Calculated properties

La₄Ni₃PtO₁₀ in P1̄ (-1% biaxial strain parallel to (001)) was studied in DFT (PBEsol), where its density of states within about 0.4 eV of the Fermi energy equals 0.199 states/eV per atom, its spin polarization near the Fermi level equals -28.25 % and its maximum spin magnetic moment on a single atom equals 1.265 Bohr magnetons.
TaCoNiAl in F4̄3m was studied in PBEsol+DMFT, where its maximum long-time d-shell magnetic moment in the paramagnetic phase equals 0.374 Bohr magnetons, its largest instantaneous d-shell moment m_inst equals 1.443 Bohr magnetons and its quasiparticle mass enhancement equals 1.417.